Computed values

We ran PBEsol ΔSCF on r2SCAN+rVV10 geometries on a Cl atom (bonded to Ta; Cl-Ta 2.31 Å; one of 4 alike) of intact adsorbed TaCl5 on a-SiO2 (4.1 Si-CH3/nm²) (0.69 nm⁻² coverage) (remark: not checked against measurements; one small patch, and a learned potential made the glass) and found that its ΔBE(Cl 2p3/2) vs. Cl bonded to Ta at 2.27 Å in TaCl5(g) is -2.13 eV.